DFT results

With rev-vdW-DF2, we obtain for the reaction Ta((CH3)3CN)(N(CH3)2)3* → Ta((CH3)3CN)(N(CH3)2)2* + N(CH3)2* on N-terminated ε-TaN(10-11) a Ta-N distance in the transition state (breaking bond) of 2.89 Å, a magnitude of the transition state's imaginary frequency (rigid slab) of 49 cm-1, a net Bader charge on the adsorbate in the transition state of -0.10 e and a zero-point correction to the forward barrier of -0.06 eV.